DFT results

BaSrP4O12 [P2/m] was studied in MACE-MPA-0+D3(BJ) (machine-learned potential), where its lowest optical phonon frequency at Γ (imaginary shown as negative) equals 83.90 cm⁻¹.